cubic BAs (space group F-43m)
functional: hybrid DFT (HSE06)
lattice constant a: 4.770 Å
density: 5.246 g/cm³
mean distance to the nearest neighbour: 2.066 Å
mean distance from As to its 4 nearest neighbours: 2.066 Å
lab value: a = 4.777 Å, density 5.22 g/cm³ (zincblende, 300 K)

WMo<sub>2</sub>CrN<sub>4</sub> (space group P3m1), Ti<sub>Cr</sub> (site 2 of 2), x_Ti = 25%
functional: DFT (r2SCAN)
lattice constant a: 2.821 Å
lattice constant c: 22.40 Å
mean distance from the doped site to its 6 nearest neighbours: 2.141 Å
change in volume per atom: 0.942 %